{"compound": "Ga₂Pt₂La", "space_group": "No. 139", "method": "r2SCAN", "field gradient Vzz (La) [×10²¹ V/m²]": -6.53, "field gradient's asymmetry (La)": 0.00, "quadrupole coupling size (La) [MHz]": 32.5, "highest NQR line (La) [MHz]": 6.97, "field gradient Vzz (Ga) [×10²¹ V/m²]": 1.33, "field gradient's asymmetry (Ga)": 0.00}
{"compound": "PdSrGe", "space_group": "No. 14", "method": "r2SCAN", "nearest neighbours (Pd–Ge) [Å]": 2.44, "nearest neighbours (Sr–Pd) [Å]": 3.05}
{"compound": "AuNa₂As", "space_group": "No. 63", "method": "r²SCAN with spin–orbit coupling", "valence spin splitting [meV]": 0.00, "valence spin splitting coefficient α [eV Å]": 0.00, "conduction spin splitting [meV]": 0.00, "conduction spin splitting coefficient α [eV Å]": 0.00}
{"compound": "AlPd₅", "space_group": "No. 189", "method": "r2SCAN", "volume [Å³/atom]": 14.7}
{"compound": "Cr₂Al₄O₉", "space_group": "No. 165", "method": "r²SCAN+U", "bulk modulus [GPa]": 249}
{"compound": "HfScCS", "space_group": "No. 164", "method": "r2SCAN", "interband ε2 (3 eV)": 9.4, "interband ε2 (5 eV)": 7.9}
{"compound": "Mn₂VNb₃", "space_group": "No. 123", "method": "r2SCAN", "states at the Fermi level [per eV per atom]": 0.56}
{"compound": "GaCoV₄C₂", "space_group": "No. 187", "method": "r2SCAN", "net moment [μB/atom]": 0.00}
{"compound": "Ta₄ScC₅", "space_group": "No. 166", "method": "r2SCAN", "absorption of a small sphere in water (400 to 700 nm) [μm²/μm³]": 20, "absorption of a small sphere in water (700 to 1350 nm) [μm²/μm³]": 7.5}
{"compound": "AlScY₂C", "space_group": "No. 123", "method": "r2SCAN", "resistivity times mean free path along worst axis [×10⁻¹⁶ Ω m²]": 204}
{"compound": "SrCu9Ge4", "space_group": "I4/mcm", "method": "r2SCAN", "nearest neighbours (Cu–Cu) [Å]": 2.47, "nearest neighbours (Cu–Ge) [Å]": 2.47, "nearest neighbours (Sr–Ge) [Å]": 3.39}
{"compound": "V₂Sc", "space_group": "No. 139", "method": "r2SCAN", "mean Bader charge (Sc) [e]": 1.26, "mean Bader charge (V) [e]": -0.63}
{"compound": "HfMn₂Tl₃Te₆", "space_group": "No. 12", "method": "r²SCAN+rVV10", "nearest neighbours (Mn–Te) [Å]": 2.88, "nearest neighbours (Hf–Te) [Å]": 2.89, "nearest neighbours (Tl–Te) [Å]": 3.33}
{"compound": "MoTa₄Se₉S", "space_group": "No. 160", "method": "r²SCAN+rVV10", "remark": "metallic, and in good metals electrons carry most of the heat", "bulk over shear modulus": 1.64, "longitudinal sound speed [km/s]": 3.32, "transverse sound speed [km/s]": 1.92, "mean sound speed [km/s]": 2.14, "Debye temperature [K]": 228, "minimum lattice thermal conductivity [W/(m K)]": 0.51}
{"compound": "AcLaNa₂S₄", "space_group": "No. 10", "method": "r²SCAN with spin–orbit coupling", "valence spin splitting [meV]": 0.00, "valence spin splitting coefficient α [eV Å]": 0.00, "conduction spin splitting [meV]": 0.00, "conduction spin splitting coefficient α [eV Å]": 0.00}
{"compound": "Zn₄Mg₉Sc₁₁", "space_group": "No. 65", "method": "r2SCAN", "mean Bader charge (Sc) [e]": 1.11, "mean Bader charge (Zn) [e]": -2.60}